Simulation summary

SrZnSb2 in Pnma, No. 62, r2SCAN-relaxed structure, b < c < a
functional: r2SCAN
remark: without dispersion, so weakly bound layers or chains may lie too far apart; its Fermi surface is small, so slight doping could change this greatly
average carrier speed at the Fermi level: 4.14 ×10⁵ m/s

Ir4Si5 in P21/m, r2SCAN structure, axes b < a < c
functional: PBEsol
average carrier speed at the Fermi level: 6.86 ×10⁵ m/s

Pt3Al in Pm-3m, r2SCAN structure
functional: LAK
remark: the lattice has imaginary phonons at 295 K in one or more functionals
average carrier speed at the Fermi level: 4.46 ×10⁵ m/s

Li2La2Si3 in Cmcm, No. 63, r2SCAN-relaxed structure, a < c < b
functional: PBEsol
average carrier speed at the Fermi level: 4.05 ×10⁵ m/s

Ca3Ir4Ge4 in I-43m, No. 217, structure optimized with r2SCAN
functional: PBEsol
average carrier speed at the Fermi level: 2.70 ×10⁵ m/s

MgCu2 in Fd-3m, No. 227, structure optimized with r2SCAN
functional: PBEsol
average carrier speed at the Fermi level: 9.20 ×10⁵ m/s

Sc4Rh7Ge6 in Im-3m, No. 229, structure optimized with r2SCAN
functional: r2SCAN
average carrier speed at the Fermi level: 3.56 ×10⁵ m/s

BaPtAs2 in Cmcm, No. 63, r²SCAN meta-GGA geometry, axes labelled b, a, c from longest to shortest
functional: PBEsol
average carrier speed at the Fermi level: 6.66 ×10⁵ m/s

Nb5Pd4As4 in I4/m, No. 87, structure optimized with r2SCAN
functional: PBEsol
average carrier speed at the Fermi level: 2.91 ×10⁵ m/s

Lu4C7 in P21/c, r2SCAN structure, axes a < c < b
functional: PBEsol
remark: its Fermi surface is small, so slight doping could change this greatly; it has a gap, or nearly one, in some functional, so may be no metal
average carrier speed at the Fermi level: 4.98 ×10⁵ m/s

D019 MgCd3, structure optimized with r2SCAN
functional: HSE06
average carrier speed at the Fermi level: 12.2 ×10⁵ m/s

filled skutterudite LaOs4Sb12, structure optimized with r2SCAN
functional: r2SCAN with spin–orbit coupling
average carrier speed at the Fermi level: 1.98 ×10⁵ m/s

KAu4In6 in P-6m2, r2SCAN structure
functional: r2SCAN
average carrier speed at the Fermi level: 9.42 ×10⁵ m/s

Ca3Ag2Al7 in R-3m, No. 166, structure optimized with r2SCAN
functional: r2SCAN with spin–orbit coupling
average carrier speed at the Fermi level: 7.29 ×10⁵ m/s

PtSbS in P213, No. 198, structure optimized with r2SCAN
functional: r2SCAN with spin–orbit coupling
average carrier speed at the Fermi level: 3.88 ×10⁵ m/s

ScPtP in Pnma, r2SCAN structure, axes b < a < c
functional: LAK
remark: its Fermi surface is small, so slight doping could change this greatly
average carrier speed at the Fermi level: 4.00 ×10⁵ m/s